First-principles data

## fluorinated anatase TiO2(001), with 4.7 terminal F per nm², after replacing 1.6 O per nm² by 2 F each, removal of one surface atom as TiF4(g), 1.28 nm² cell
RPBE//r²SCAN+rVV10 results
remark: not checked against measurements; a rebuilt layer, which a real surface needn't reach; an upper bound
removal energy at the easiest site found, with any ligands taken from the surface: 2.55 eV

## Pd(111) slab, initially bare, with F surface coverage of 3.8 atoms per square nanometre, removal of one surface atom as Pd(g), surface area of 0.79 nm² per cell
RPBE//r²SCAN+rVV10 results
remark: not checked against measurements; an upper bound; its electronic state is in doubt; r2SCAN+rVV10's magnetism here may be an artefact
removal energy at the easiest site found, with any ligands taken from the surface: 3.33 eV

## 4H-SiC(11-20), clean before adsorbing 18.6 F nm⁻², removal of one surface atom as SiF4(g), surface area of 1.07 nm² per cell
HSE06//r²SCAN+rVV10 results
remark: not checked against measurements; a rebuilt layer, which a real surface needn't reach; an upper bound
removal energy at the easiest site found, with any ligands taken from the surface: 0.57 eV

## hydroxylated α-Al2O3(1-102), with 4.1 terminal OH and 4.1 bridging OH per nm², after adsorbing 6.6 HF per nm², removal of one surface atom as AlF3(g), surface area of 1.22 nm² per cell
rev-vdW-DF2//r²SCAN+rVV10 results
remark: not checked against measurements; a rebuilt layer, which a real surface needn't reach; an upper bound; the starting surface has a lower form
removal energy at the easiest site found, with any ligands taken from the surface: 4.71 eV

## AlN(0001), with OH on three in four of the top Al atoms and H2O on the rest, after adsorbing 8.0 HF per nm², removal of one surface atom as AlF3(g), 1.00 nm² cell
r²SCAN+rVV10 results
remark: not checked against measurements; a rebuilt layer, which a real surface needn't reach; an upper bound; the polar slab has an unscreened field; the starting surface has a lower form
removal energy at the easiest site found, with any ligands taken from the surface: 5.01 eV

## Au(100) slab, initially bare, with S surface coverage of 5.9 atoms per square nanometre, removal of one surface atom as Au(g), surface area of 1.34 nm² per cell
rev-vdW-DF2//r²SCAN+rVV10 results
remark: not checked against measurements; a rebuilt layer, which a real surface needn't reach; an upper bound
removal energy at the easiest site found, with any ligands taken from the surface: 3.77 eV

## W(100) slab, initially bare, with F surface coverage of 20.0 atoms per square nanometre, removal of one surface atom as WF6(g), surface area of 0.80 nm² per cell
RPBE//r²SCAN+rVV10 results
remark: not checked against measurements; a rebuilt layer, which a real surface needn't reach; an upper bound; r2SCAN+rVV10's magnetism here may be an artefact
removal energy at the easiest site found, with any ligands taken from the surface: -1.24 eV

## Ru(10-10) slab, initially bare, with H surface coverage of 17.4 atoms per square nanometre, removal of one surface atom as Ru(g), surface area of 0.92 nm² per cell
RPBE//r²SCAN+rVV10 results
remark: not checked against measurements; an upper bound; r2SCAN+rVV10's magnetism here may be an artefact
removal energy at the easiest site found, with any ligands taken from the surface: 6.99 eV

## amorphous Si$_2$N$_2$O with NH$_2$ (1.7 nm⁻²), OH (3.4 nm⁻²) and NH (3.4 nm⁻²), after adsorption of HF at 0.8 nm⁻², removal of one surface atom as H2O(g), surface area of 1.18 nm² per cell
rev-vdW-DF2//r²SCAN+rVV10 results
remark: not checked against measurements; a rebuilt layer, which a real surface needn't reach; an upper bound; one patch of a glass that a learned potential made; the starting surface has a lower form
removal energy at the easiest site found, with any ligands taken from the surface: 3.46 eV

## Si(100)-(2×1):Br (one Br on each dimer atom) with 6.8 Br per nm² replaced by F, removal of one surface atom as SiF4(g), surface area of 1.18 nm² per cell
r²SCAN+rVV10 results
remark: not checked against measurements; an upper bound
removal energy at the easiest site found, with any ligands taken from the surface: 4.25 eV

## initially bare InP(110), after adsorbing 10.9 I per nm², removal of one surface atom as InI3(g), 1.47 nm² cell
r²SCAN+rVV10 results
remark: not checked against measurements; a rebuilt layer, which a real surface needn't reach; an upper bound
removal energy at the easiest site found, with any ligands taken from the surface: 1.44 eV

## bixbyite-type Y$_2$O$_3$(111) with 4.6 HCl per nm² adsorbed on the clean surface, removal of one surface atom as H2O(g), surface area of 1.94 nm² per cell
RPBE//r²SCAN+rVV10 results
remark: not checked against measurements; a rebuilt layer, which a real surface needn't reach; an upper bound
removal energy at the easiest site found, with any ligands taken from the surface: 0.91 eV

## aminated monoclinic HfO2(001), with 3.8 bridging NH2 and 3.8 bridging OH per nm², after adsorbing 7.6 HF per nm², removal of one surface atom as HfF4(g), 1.05 nm² cell
r²SCAN+rVV10 results
remark: not checked against measurements; a rebuilt layer, which a real surface needn't reach; an upper bound; the starting surface has a lower form
removal energy at the easiest site found, with any ligands taken from the surface: 6.34 eV

## initially bare GaAs(110), after adsorbing 13.3 Cl per nm², removal of one surface atom as GaCl2(g), 1.35 nm² cell
RPBE//r²SCAN+rVV10 results
remark: not checked against measurements; a rebuilt layer, which a real surface needn't reach; an upper bound
removal energy at the easiest site found, with any ligands taken from the surface: 1.84 eV

## Si0.5Ge0.5(100)-(2×1), with one Cl on each dimer atom, after adsorbing 13.1 O per nm², removal of one surface atom as GeCl2(g), 1.23 nm² cell
RPBE//r²SCAN+rVV10 results
remark: not checked against measurements; a rebuilt layer, which a real surface needn't reach; an upper bound; one random arrangement of the alloy
removal energy at the easiest site found, with any ligands taken from the surface: 0.70 eV

## initially bare bixbyite In2O3(111), after replacing 5.1 O per nm² by 2 F each, removal of one surface atom as InF3(g), 1.78 nm² cell
r²SCAN+rVV10 results
remark: not checked against measurements; a rebuilt layer, which a real surface needn't reach; an upper bound
removal energy at the easiest site found, with any ligands taken from the surface: 5.11 eV